Simulation summary

Q: What does PBEsol give for Au solute occupying a host-atom site in the Σ5 (310)/[001] symmetric tilt GB of fcc Cu (one Au per 0.20 nm² of grain boundary, 0 K tensile test along the boundary normal without Poisson contraction, 40-site bicrystal, smallest width 3.6 Å, boundary separation 12 Å, strain referenced to the pristine bicrystal length, tensile positive)?
A: The normal stress at 0% strain is -1.1 GPa, the normal stress at 3% strain is 4.5 GPa, the normal stress at 6% strain is 9.0 GPa, the normal stress at 9% strain is 12.6 GPa, the normal stress at 12% strain is 15.6 GPa and the normal stress at 15% strain is 16.9 GPa.

Task: estimate the PBEsol result for Zr substituting for Ni at the Σ5 (210)[001] symmetric tilt grain boundary in CsCl-type NiAl (one Zr per 0.37 nm² of grain boundary, 0 K tensile test along the boundary normal without Poisson contraction, 88-site bicrystal, smallest width 5.7 Å, boundary separation 14 Å, strain referenced to the pristine bicrystal length, tensile positive).
Answer: normal stress at 0% strain -6.9 GPa, normal stress at 3% strain -0.1 GPa, normal stress at 6% strain 4.9 GPa and normal stress at 9% strain 9.5 GPa

Task: estimate the RPBE result for Pb occupying Al lattice sites at the Σ7 (321)[$\bar{1}$11] symmetric tilt grain boundary in fcc Al (one Pb per 0.30 nm² of grain boundary, 0 K tensile test along the boundary normal without Poisson contraction, 52-site bicrystal, smallest width 4.9 Å, boundary separation 14 Å, strain referenced to the pristine bicrystal length, tensile positive).
Answer: normal stress at 15.75% strain 5.6 GPa, normal stress at 16.5% strain 4.2 GPa and normal stress at 18% strain 4.6 GPa

Task: estimate the r2SCAN result for the (20$\bar{2}$1) symmetric tilt boundary of hcp ruthenium with tilt axis [1$\bar{2}$10] (0 K tensile test along the boundary normal without Poisson contraction, 44-site bicrystal, smallest width 2.7 Å, boundary separation 13 Å, cutoff energy 450 eV, strain referenced to the pristine bicrystal length, tensile positive) (remark: not fully relaxed).
Answer: normal stress at 21% strain 25.3 GPa

Task: estimate the RPBE result for Sn_Au at the fcc Au Σ9 (221)[1$\bar{1}$0] symmetric tilt grain boundary (one Sn per 0.51 nm² of grain boundary, 0 K tensile test along the boundary normal without Poisson contraction, 76-site bicrystal, smallest width 5.8 Å, boundary separation 13 Å, strain referenced to the pristine bicrystal length, tensile positive).
Answer: normal stress at 0% strain -1.0 GPa, normal stress at 3% strain 2.3 GPa, normal stress at 6% strain 4.6 GPa, normal stress at 9% strain 5.7 GPa, normal stress at 10.5% strain 5.7 GPa and normal stress at 12% strain 4.6 GPa

Task: estimate the PBEsol result for the Σ3 (111)[1-10] symmetric tilt grain boundary in L12 Al3Sc (0 K tensile test along the boundary normal without Poisson contraction, 40-site bicrystal, smallest width 5.8 Å, boundary separation 12 Å, cutoff energy 450 eV, strain referenced to the pristine bicrystal length, tensile positive) (remark: not fully relaxed).
Answer: normal stress at 21% strain 9.3 GPa